Calculations on Ca2Au2O3 (Pmma) with r²SCAN yield a net magnetic moment μ of 0.00 μ_B/atom.
With r²SCAN, we obtain for LaYCrO6 (P-1) a net magnetic moment μ of 0.00 μ_B/atom.
With r²SCAN, we obtain for hexagonal Zr5B3 (#187) a net magnetic moment μ of 0.00 μ_B/atom.
With r²SCAN, we obtain for tetragonal Ti2Si5 (#127) a net magnetic moment μ of 0.00 μ_B/atom.